DFT results

r2SCAN+U run on Fr3WF7 [No. 127] finished: electric field gradient Vzz at W = -29.8 ×10²¹ V/m², EFG asymmetry parameter η at the W site = 0.05
r2SCAN+rVV10 run on C14H8AsF8N3S [No. 15] finished: electric field gradient Vzz at As = 1.98 ×10²¹ V/m², EFG asymmetry parameter η at the As site = 0.10, abs(CQ) for As = 14.9 MHz, highest nuclear quadrupole resonance frequency of arsenic = 7.45 MHz, electric field gradient Vzz at S = -17.2 ×10²¹ V/m², EFG asymmetry parameter η at the S site = 0.38
r2SCAN+rVV10 run on BaTbAgS3 [C2/m] finished: electric field gradient Vzz at Ag = -5.51 ×10²¹ V/m², EFG asymmetry parameter η at the Ag site = 0.35, electric field gradient Vzz at Ba = 4.13 ×10²¹ V/m², EFG asymmetry parameter η at the Ba site = 0.85, abs(CQ) for Ba = 23.6 MHz, highest nuclear quadrupole resonance frequency of barium = 13.1 MHz
DFT (r2SCAN) run on CuScSnTeSe2 [No. 63] finished: electric field gradient Vzz at Cu = 2.35 ×10²¹ V/m², EFG asymmetry parameter η at the Cu site = 0.59, abs(CQ) for Cu = 12.5 MHz, highest nuclear quadrupole resonance frequency of copper = 6.62 MHz, electric field gradient Vzz at Sc = 1.22 ×10²¹ V/m², EFG asymmetry parameter η at the Sc site = 0.12
DFT (r2SCAN) run on Ag6AuIn2 [C2/m] finished: electric field gradient Vzz at In = 0.79 ×10²¹ V/m², EFG asymmetry parameter η at the In site = 0.22, abs(CQ) for In = 14.8 MHz, highest nuclear quadrupole resonance frequency of indium = 2.46 MHz
DFT (r2SCAN) run on Y2Si2O7 [No. 62] finished: electric field gradient Vzz at Y = 4.59 ×10²¹ V/m², EFG asymmetry parameter η at the Y site = 0.70
DFT (r2SCAN) run on PdPtB [Pmn21] finished: electric field gradient Vzz at Pd = -5.66 ×10²¹ V/m², EFG asymmetry parameter η at the Pd site = 0.84, abs(CQ) for Pd = 90.3 MHz, highest nuclear quadrupole resonance frequency of palladium = 24.5 MHz, electric field gradient Vzz at B = -0.47 ×10²¹ V/m², EFG asymmetry parameter η at the B site = 0.99
DFT (r2SCAN) run on Ag2Zn3 [Immm] finished: electric field gradient Vzz at Ag = 1.33 ×10²¹ V/m², EFG asymmetry parameter η at the Ag site = 0.23
r2SCAN+rVV10 run on Gd5Bi3 [No. 193] finished: electric field gradient Vzz at Bi = 16.7 ×10²¹ V/m², EFG asymmetry parameter η at the Bi site = 0.14, abs(CQ) for Bi = 170 MHz, highest nuclear quadrupole resonance frequency of bismuth = 28.3 MHz
DFT (r2SCAN) run on CaYCuTeS2 [No. 63] finished: electric field gradient Vzz at Ca = -1.61 ×10²¹ V/m², EFG asymmetry parameter η at the Ca site = 0.16, abs(CQ) for Ca = 1.59 MHz, highest nuclear quadrupole resonance frequency of calcium = 0.339 MHz, electric field gradient Vzz at Y = 4.61 ×10²¹ V/m², EFG asymmetry parameter η at the Y site = 0.41
DFT (r2SCAN) run on Zr4FeRu3 [No. 123] finished: electric field gradient Vzz at Fe = 0.35 ×10²¹ V/m², EFG asymmetry parameter η at the Fe site = 0.00
DFT (r2SCAN) run on Na2Bi(CO3)(PO4) [P21/m] finished: electric field gradient Vzz at Na = -0.68 ×10²¹ V/m², EFG asymmetry parameter η at the Na site = 0.47, abs(CQ) for Na = 1.71 MHz, highest nuclear quadrupole resonance frequency of sodium = 0.884 MHz, electric field gradient Vzz at Bi = -22.7 ×10²¹ V/m², EFG asymmetry parameter η at the Bi site = 0.03
r2SCAN+rVV10 run on C8H8BrNO2 [No. 14] finished: electric field gradient Vzz at N = -9.79 ×10²¹ V/m², EFG asymmetry parameter η at the N site = 0.26, abs(CQ) for N = 4.84 MHz, highest nuclear quadrupole resonance frequency of nitrogen = 3.95 MHz, electric field gradient Vzz at Br = 73.2 ×10²¹ V/m², EFG asymmetry parameter η at the Br site = 0.16
r2SCAN+U run on CuTiTeO6 [No. 15] finished: electric field gradient Vzz at Cu = -20.0 ×10²¹ V/m², EFG asymmetry parameter η at the Cu site = 0.37, abs(CQ) for Cu = 106 MHz, highest nuclear quadrupole resonance frequency of copper = 54.4 MHz, electric field gradient Vzz at Ti = -6.75 ×10²¹ V/m², EFG asymmetry parameter η at the Ti site = 0.68
DFT (r2SCAN) run on BaAu4In2 [No. 140] finished: electric field gradient Vzz at Ba = 21.3 ×10²¹ V/m², EFG asymmetry parameter η at the Ba site = 0.00, abs(CQ) for Ba = 122 MHz, highest nuclear quadrupole resonance frequency of barium = 60.9 MHz, electric field gradient Vzz at In = -10.9 ×10²¹ V/m², EFG asymmetry parameter η at the In site = 0.13
DFT (r2SCAN) run on Ba8CuAg2 [No. 12] finished: electric field gradient Vzz at Cu = -0.46 ×10²¹ V/m², EFG asymmetry parameter η at the Cu site = 0.32, abs(CQ) for Cu = 2.45 MHz, highest nuclear quadrupole resonance frequency of copper = 1.24 MHz, electric field gradient Vzz at Ag = 0.51 ×10²¹ V/m², EFG asymmetry parameter η at the Ag site = 0.61
r2SCAN+rVV10 run on C10H11BrClNO3 [P21] finished: electric field gradient Vzz at N = -9.17 ×10²¹ V/m², EFG asymmetry parameter η at the N site = 0.02, abs(CQ) for N = 4.53 MHz, highest nuclear quadrupole resonance frequency of nitrogen = 3.43 MHz, electric field gradient Vzz at Br = 74.8 ×10²¹ V/m², EFG asymmetry parameter η at the Br site = 0.18
DFT (r2SCAN) run on ScMn2CP [No. 63] finished: electric field gradient Vzz at Sc = 3.64 ×10²¹ V/m², EFG asymmetry parameter η at the Sc site = 0.01, abs(CQ) for Sc = 19.4 MHz, highest nuclear quadrupole resonance frequency of scandium = 4.15 MHz, electric field gradient Vzz at Mn = 3.16 ×10²¹ V/m², EFG asymmetry parameter η at the Mn site = 0.58
DFT (r2SCAN) run on Nb5Ga [No. 65] finished: electric field gradient Vzz at Ga = -1.79 ×10²¹ V/m², EFG asymmetry parameter η at the Ga site = 0.87, abs(CQ) for Ga = 7.42 MHz, highest nuclear quadrupole resonance frequency of gallium = 4.15 MHz
DFT (r2SCAN) run on Co2PdGe2 [No. 127] finished: electric field gradient Vzz at Co = 2.16 ×10²¹ V/m², EFG asymmetry parameter η at the Co site = 0.66, abs(CQ) for Co = 21.9 MHz, highest nuclear quadrupole resonance frequency of cobalt = 4.48 MHz, electric field gradient Vzz at Pd = -6.10 ×10²¹ V/m², EFG asymmetry parameter η at the Pd site = 0.00
DFT (r2SCAN) run on Ca2CuZn4Ga3 [No. 115] finished: electric field gradient Vzz at Ca = 0.98 ×10²¹ V/m², EFG asymmetry parameter η at the Ca site = 0.47, abs(CQ) for Ca = 0.971 MHz, highest nuclear quadrupole resonance frequency of calcium = 0.203 MHz, electric field gradient Vzz at Cu = 0.64 ×10²¹ V/m², EFG asymmetry parameter η at the Cu site = 0.00
DFT (r2SCAN) run on K3Na4Si3(BF4)F18 [Imm2] finished: electric field gradient Vzz at B = -0.06 ×10²¹ V/m², EFG asymmetry parameter η at the B site = 0.13, abs(CQ) for B = 0.059 MHz, highest nuclear quadrupole resonance frequency of boron = 0.030 MHz
DFT (r2SCAN) run on Ca2Pd4InAs3 [No. 115] finished: electric field gradient Vzz at Ca = -0.87 ×10²¹ V/m², EFG asymmetry parameter η at the Ca site = 0.86, abs(CQ) for Ca = 0.861 MHz, highest nuclear quadrupole resonance frequency of calcium = 0.170 MHz, electric field gradient Vzz at In = -10.9 ×10²¹ V/m², EFG asymmetry parameter η at the In site = 0.00
DFT (r2SCAN) run on La2MgAg [P4/mmm] finished: electric field gradient Vzz at La = 3.93 ×10²¹ V/m², EFG asymmetry parameter η at the La site = 0.68, abs(CQ) for La = 19.6 MHz, highest nuclear quadrupole resonance frequency of lanthanum = 3.99 MHz, electric field gradient Vzz at Mg = -0.33 ×10²¹ V/m², EFG asymmetry parameter η at the Mg site = 0.00